| compound | symmetry | theory | remark | result |
|---|---|---|---|---|
| Hf$_2$TiRh$_3$ | P4/mmm | HSE06 hybrid DFT | - | near-Fermi-level density of states (DOS, window half-width ≈ 0.2 eV) 0.687 states/eV per atom |
| MnCu8 | I4/mmm | rev-vdW-DF2 | not the ground state | near-Fermi-level density of states (DOS, window half-width ≈ 0.2 eV) 0.455 states/eV per atom; spin polarisation near the Fermi level -40.66 %; largest on-site spin moment 3.526 Bohr magnetons |